Formula & Case & Theory & Remark & Result \\
\hline
OH-terminated SiO2(101) (α-cristobalite, single silanols, 4.9 OH nm⁻²) & etch step (*O)3Si(SH) + H2O(g) → (*O)2Si(OH)(SH) + *OH (H2O breaking the Si-O back bond), simulation box with 1.63 nm² in-plane area & r2SCAN+rVV10 & this method missed its lab check on barriers & forward barrier from the adsorbed state 1.94 eV \\
(111)-oriented silicon in which every top surface atom carries one H atom & etch step (*Si)3SiCl + HF(g) → (*Si)2SiClF + *SiH (HF breaking the Si-Si back bond), simulation box with 1.15 nm² in-plane area & RPBE//r2SCAN+rVV10 & r2SCAN+rVV10 missed its lab check on barriers; other bonds change too & forward barrier from the adsorbed state 2.19 eV; transition-state energy minus the sum of the isolated reactant energies 2.13 eV; backward barrier 1.86 eV \\
β-Si3N4(0001) (NH2: 6.0 nm⁻², NH: 6.0 nm⁻²) & etch step (*N)2(*NH)Sn(NH2) + HCl(g) → (*N)2(*NH)SnCl + NH3(g) (HCl replacing NH2; Sn in place of the reacting Si atom), simulation box with 1.50 nm² in-plane area & RPBE//r2SCAN+rVV10 & r2SCAN+rVV10 missed its lab check on barriers; a higher saddle may lie on the way; the saddle covers only a later part of the step & kinetic barrier from the starting point of the reaction pathway 0.13 eV; transition-state energy minus the sum of the isolated reactant energies -0.32 eV \\
clean buckled-dimer Ge(100)-p(2×2) & reaction ZrCl4 → ZrCl3* + Cl* (dissociative adsorption), slab model with a 1.28 nm² lateral cell & HSE06-D3(BJ)//r2SCAN+rVV10 & r2SCAN+rVV10 missed its lab check on barriers & Ea (relative to the adsorbed state) 0.16 eV; ΔE‡ measured from the infinitely separated reactants -1.26 eV; reverse activation barrier Ea(rev) 0.02 eV \\
hydroxylated monoclinic HfO2(-111) surface bearing 2.3 terminal OH and 2.3 bridging OH per nm² & reaction O-H* + SiH2(NHtBu)2 → O-SiH2(NHtBu)* + tBuNH2 (first ligand exchange), simulation box cross-sectional area: 1.31 nm2 & r2SCAN+rVV10 & this method missed its lab check on barriers; a more strongly bound state lies off this path; the gas binds more strongly elsewhere, from where a barrier would be higher; the saddle may be that of another motion & forward barrier from the adsorbed state 0.36 eV \\
Si0.5Ge0.5(100)-(2×1), with one Cl on each dimer atom & etch step (*Si)2SiCl2 + HCl(g) → (*Si)SiCl3 + *SiH (HCl breaking the Si-Si back bond; once the site has reacted with 1 HCl), at the Si that starts bonded to Cl at 2.06, Cl at 2.07, Si at 2.36 and Si at 2.38 Å, whose 2.38 Å bond breaks, 1.22 nm² cell & rev-vdW-DF2//r2SCAN+rVV10 & r2SCAN+rVV10 missed its lab check on barriers; includes the strain of a crowded layer; one random arrangement of the alloy; other bonds change too & forward barrier from the adsorbed state 1.49 eV; transition-state energy minus the sum of the isolated reactant energies 1.32 eV; backward barrier 0.69 eV; overall energy barrier (largest rise from any state to a later one) 1.49 eV \\